We ran RPBE on N diffusion along the Σ19 (116)[1-10] symmetric tilt grain boundary in bcc Mo (remark: the same calculation in r2SCAN missed its lab check) and found that its ΔE<sub>seg</sub> (reference: most stable solute site in bulk Mo, negative = segregation favored) is -1.88 eV.